DFT results

In₆BiSb₂Se₃ (#12) / BLYP (remark: doubtful: it includes the strain energy of another functional's geometry) / E_form -0.14 eV atom⁻¹
CrIr₅ (#38) / v2-sregTM / density of states within about 0.4 eV of the Fermi energy 0.932 states/eV per atom
MgPb3Sn2S6 (P3m1), P substituting for S (site 6 of 6), 1 in 18 / PET-OMat-S (machine-learned potential) / energy of substitution 1.62 eV
Ba3Ag2Sn2 (C2/m), (010) surface, 12.4 Å film / r²SCAN+SOC / density of states within about 0.2 eV of the Fermi energy 0.533 states/eV per atom
(100) CsRbPdS₂ surface (#44), film thickness 11.0 Å / rVV10 (remark: doubtful: it includes the strain energy of another functional's geometry) / γ_surf 0.75 J m-2
V2FeS4 (C2/m) / r2SCAN / average distance between V and its 6 nearest neighbours 2.402 angstrom / average distance between Fe and its 6 nearest neighbours 2.443 angstrom
Pt₇Cu₅ (#99), Ag_Cu center (site 3 of 5), doped with 10% silver / OFR2 / density of states within about 0.4 eV of the Fermi energy 1.021 states/eV per atom
(112̄0) Ba₄Zn₂In surface (#166), film thickness 8.6 Å / HSE06 / theoretical bandgap 0.00 eV
AgHg₂I₅ (#1), neutral Iᵢ center, simulation box of 32 atoms / MS0 / net spin magnetic moment per cell 1 Bohr magnetons / maximum atom-resolved spin moment 0.195 Bohr magnetons
TiTa2W8 (C2/m) / r²SCAN+SOC / density of states within about 0.4 eV of the Fermi energy 0.527 states/eV per atom
Li₃Hg₂In₃S₈ (#81) / TPSS (remark: doubtful: it includes the strain energy of another functional's geometry) / E_form -0.74 eV atom⁻¹
L21 NbRu₂Al, Pt_Al center, 1 of 8 replaced / PBEsol / energy of substitution 2.35 eV
Zr₃TiS₈, freestanding sheet / BEEF-vdW / ionization energy 6.67 eV
Ta₃Ti₃In₂ (#107) / r2SCAN / density of states within about 0.4 eV of the Fermi energy 0.947 states/eV per atom / alloy formation enthalpy from the P4/mmm parent compounds Ti₃In and Ta₃In 89.05 meV per atom
Zr₆VGa₂, film, in (101̄0) orientation,, ~13 Å thick, indexed on the ordered crystal's axes / r2SCAN / vacuum work function 3.60 eV
InGa₆AlN₈ (#216), neutral V_N center (next to 1 Al and 3 Ga), simulation box of 32 atoms / RS-DDH (remark: doubtful) / net spin magnetic moment per cell 0.500 Bohr magnetons / maximum atom-resolved spin moment 0.049 Bohr magnetons